First-principles data

When the reaction cyclo[C(CC)CHCHCCHCH]* → cyclo[C(CC)CCHCCHCH]* + H* on Ru(10-11) is calculated with optB88-vdW//rev-vdW-DF2 (remark: the same calculation in rev-vdW-DF2 missed its lab check), the intrinsic activation energy of the surface step, from the adsorbed reactant is 0.83 eV.
We ran HISS on a V_{O}-V_{Si} pair in alpha-quartz SiO2 (space group P3221) (spin magnetic moments of 0 and 1 μB in charge states +2 and +1, respectively, metastable in charge state +2) (remark: a lower electronic state was found; it has rearranged away from the named sites; one charge is never the lowest (negative U); an unsure charge correction; the carrier changes its orbital on the way; one vibration describes it poorly; from an extrapolated curve; such barriers missed their lab check, and real ones can be far lower) and found that its ΔEb for hole capture, q = +1 (classical, from potential energy curves along the configuration coordinate) is 1.38 eV and its Marcus activation energy for hole capture by the defect in charge state +1 is 0.38 eV.
When a freestanding (001)-oriented ZrO2 thin film 6 cation layers thick, cut from the ferroelectric orthorhombic Pca2_1 phase (polar axis c, with 2 × (OH⁻ added on the positive face and H⁺ added on the negative face) per 27 Å² cell, faces named by its polarization as cut) is calculated with r²SCAN on r²SCAN+rVV10 geometries (remark: not checked against measurements; the film left that phase as it relaxed, and what it became depends on the search; sensitive to the arrangement of H), the vacuum level of the positively polarized surface relative to the negatively polarized surface is 0.00 eV.
We ran ωB97M-V//ωB97X-D3(BJ) on the reactant complex of the gas-phase reaction Hf(CH3O)(MeCp)2(CH3) + SiH3OH → Hf(OSiH3)(MeCp)2(CH3) + CH3OH (singlet; second reactant: a molecular model of a lone silanol, in its smallest model; surface modeled: silica) (remark: not checked against measurements) and found that its enthalpy at 298 K with respect to the infinitely separated reactants is -38.1 kJ/mol.
When the gas-phase dissociative electron attachment e⁻ + Ge(allyl)Cl3 → GeCl3 + allyl⁻ is calculated with ωB97M-V//ωB97X-D3(BJ) (remark: not checked against measurements), the thermochemical reaction threshold ΔE(0 K) is 2.18 eV.
When gaseous HfF2(NH2) (name: amidodifluorohafnium) is calculated with ωB97M-V//ωB97X-D3(BJ), the Hf 5d AO contribution to the ionized MO (vertical ionization) is 52 %, the Hf 6s AO contribution to the ionized MO (vertical ionization) is 42 %, the proportion of the orbital vacated on vertical ionisation lying outside the occupied shells of the free atoms is 6 % and the rms radius of the orbital vacated by ionization without geometry relaxation is 1.7 Å.
When O_{C} in β-SiC (charge state +1, 1 unpaired electron, free-carrier scattering neglected, defect concentration 1 × 10²⁰ cm⁻³) is calculated with r²SCAN + T-matrix and Boltzmann transport (remark: this method missed its lab check on dopants that give free carriers; the defect's scattering is probably a little low; leaves out scattering by the defect's spin or reorientation), the κph at T = 200 K is 372 W/m·K, the κph at T = 400 K is 211 W/m·K and the κph at T = 600 K is 146 W/m·K.
When the reaction O-H* + Ru(EtCp)2 → O-Ru(EtCp)* + EtCpH (Ru(EtCp)2 = bis(ethylcyclopentadienyl)ruthenium) at a full inhibitor layer of butanethiol (bound by BuSH + OH* → C4H9S* + H2O; 3.3 per nm²), less one molecule per cell, on a-HfO2 with a surface OH coverage of 6.7 per nm² (1.19 nm² supercell, gas pressure 10 Pa) is calculated with transition-state theory on rev-vdW-DF2//r²SCAN+rVV10 (remark: not checked against measurements; a lower path may exist; one patch of a glass that a learned potential made; with estimated vibrations), the Arrhenius activation energy for reaction from the adsorbed state (250 °C) is 2.22 eV, the log10 of the rate constant from the adsorbed state in s⁻¹ at 250 °C is -8.9, the log10(k_−1/s⁻¹) for the reverse step at 250 °C is 4.7 and the log10 of the gross forward rate per site in s⁻¹ at 250 °C, not corrected for the reverse reaction is -14.5.
When a shorted capacitor of wurtzite AlN (0001) between Ti-ended TiB2(0001) electrodes (8 cation planes thick, AlB2-type TiB2 strained to fit the film, abrupt single-domain model, planes counted from the interface that the polarization points away from) is calculated with r²SCAN+rVV10 (remark: not checked against measurements), the PDOS of cation plane 7 at the Fermi level is 0.0019 per eV per cation and the PDOS of cation plane 8 at the Fermi level is 0.0050 per eV per cation.
We ran PBE0-D3(BJ) on the gas-phase reaction Bi(iPr)Cl2 → BiCl2 + iPr (remark: not checked against measurements) and found that its DH_298 (bond dissociation enthalpy) is 184.5 kJ/mol and its reaction entropy change at 298 K, 1 bar is 187 J/(mol K).
When wurtzite Al0.67Sc0.33N alloyed with B at 16.7% of the cation sites (relaxed lattice parameters and positions (zero stress), one Al24Sc16B8N48 SQS, no configurational averaging) is calculated with r2SCAN (remark: the same calculation in r2SCAN+rVV10 missed its lab check), the thickness-mode electromechanical coupling coefficient kt² is 15.7 %.
When (Mg, Zr)-codoped w-GaN with Mg on 8.33% and Zr on 8.33% of cation sites ((0001) film, in-plane biaxial strain -2%, a single quasi-random Ga40Mg4Zr4N48 configuration) is calculated with r²SCAN+rVV10 (remark: not checked against measurements), the thickness-mode electromechanical coupling coefficient kt² is 2.2 %.